| formula | symmetry | method | result |
|---|---|---|---|
| MgPuS2 | P-3m1 | r²SCAN | magnetisation 0.29 T |
| Ca4ScTe5 | I4/mmm | r2SCAN+rVV10 | permittivity at 633 nm (ε1) 6.4; permittivity at 633 nm (ε2) 0.54 |
| MnPt5Zn6 | Cmmm | r²SCAN | states at the Fermi level 0.25 per eV per atom |
| NbV2Pt9 | P4/mmm | r²SCAN | magnetisation 0.23 T; spin polarisation at Fermi level 58 % |